DFT results

## an intermediate of the gas-phase ligand exchange Ru(acac)2(CO)2 + AlCl3 → Ru(acac)Cl(CO)2 + Al(acac)Cl2, singlet, with both the old and the new bonds; acac: acetylacetonate
ωB97X-D3(BJ) results
Ru-O distance (bond that the reaction breaks): 2.12 Å
Ru-O Mayer bond order (bond that the reaction breaks): 0.20
Al-Cl distance (bond that the reaction breaks): 2.39 Å
Al-Cl Mayer bond order (bond that the reaction breaks): 0.53
Ru-Cl distance (bond that the reaction forms): 2.36 Å
Ru-Cl Mayer bond order (bond that the reaction forms): 0.80

## product complex of the gas-phase ligand exchange Ru(acac)2(CO)2 + Al(CH3)2Cl → Ru(acac)Cl(CO)2 + Al(acac)(CH3)2, singlet; acac: acetylacetonate
ωB97X-D3(BJ) results
Ru-O distance (bond that the reaction breaks): 2.14 Å
Ru-O Mayer bond order (bond that the reaction breaks): 0.27
Al-Cl distance (bond that the reaction breaks): 4.16 Å
Al-Cl Mayer bond order (bond that the reaction breaks): 0.00
Ru-Cl distance (bond that the reaction forms): 2.37 Å
Ru-Cl Mayer bond order (bond that the reaction forms): 0.87